## YAu2Al3 (P6/mmm)
HSE12s results
density of states within about 0.4 eV of the Fermi level: 0.239 states/eV per atom